Simulation summary

| Crystal | System | Theory | Remark | Result |
|---|---|---|---|---|
| pristine W(100) | one impact of a neutral 8 eV He atom, incident along the normal, on a line that passes 1.87 Å from W at the top and 1.94 Å from W at the top, slab at 0 K, depths below the host's highest atom, negative above it | r²SCAN molecular dynamics | one trajectory, not a mean | distance from the projectile to its nearest atom (at 0.7 fs) 3.51 Å; distance from the projectile to its nearest atom (at 4 fs) 2.98 Å; distance from the projectile to its nearest atom (at 7.4 fs) 2.51 Å; distance from the projectile to its nearest atom (at 11 fs) 2.14 Å; distance from the projectile to its nearest atom (at 15.1 fs) 1.92 Å; distance from the projectile to its nearest atom (at 21.1 fs) 1.36 Å |
| bare Si(100)-p(2×2) surface with asymmetric dimers | one impact of a neutral 25 eV Ar atom, incident along the normal, on a line that passes 1.31 Å from Si 0.7 Å below the top and 0.90 Å from Si 1.4 Å below the top, slab at 0 K, depths below the host's highest atom, negative above it | r²SCAN molecular dynamics | one trajectory, not a mean | distance from the projectile to its nearest atom (at 37.3 fs) 1.75 Å; distance from the projectile to its nearest atom (at 63.4 fs) 2.97 Å; distance from the projectile to its nearest atom (at 135 fs) 3.06 Å; distance from the projectile to its nearest atom (at 219 fs) 3.10 Å; distance from the projectile to its nearest atom (at 303 fs) 3.66 Å; distance from the projectile to its nearest atom (at 351 fs) 4.13 Å |
| bare Cu(111) | one impact of a neutral 35 eV Ar atom, incident along the normal, on a line that passes 0.71 Å from Cu at the top and 1.90 Å from Cu at the top, slab at 0 K, depths below the host's highest atom, negative above it | r²SCAN molecular dynamics | one trajectory, not a mean | distance from the projectile to its nearest atom (at 1 fs) 3.99 Å; distance from the projectile to its nearest atom (at 6 fs) 3.35 Å; distance from the projectile to its nearest atom (at 11 fs) 2.72 Å; distance from the projectile to its nearest atom (at 16 fs) 2.10 Å; distance from the projectile to its nearest atom (at 21.3 fs) 1.54 Å; distance from the projectile to its nearest atom (at 25.2 fs) 1.38 Å |
| pristine Pt(111) | one impact of a neutral 4 eV Xe atom, incident at 45° from the normal, on a line that passes 1.69 Å from Pt at the top and 0.41 Å from Pt at the top, slab at 0 K, depths below the host's highest atom, negative above it | r²SCAN molecular dynamics | one trajectory, not a mean | distance from the projectile to its nearest atom (at 1.3 fs) 4.46 Å; distance from the projectile to its nearest atom (at 27.2 fs) 4.13 Å; distance from the projectile to its nearest atom (at 53.7 fs) 3.54 Å; distance from the projectile to its nearest atom (at 80.2 fs) 2.98 Å; distance from the projectile to its nearest atom (at 107.3 fs) 2.49 Å; distance from the projectile to its nearest atom (at 131 fs) 2.29 Å |